First-principles data

1. TaVP₂O₁₀ in Cm: HSE06 (remark: doubtful: it includes the strain energy of another functional's geometry) mixing enthalpy with respect to C2/m VPO₅ and C2/m TaPO₅ 13.72 meV per atom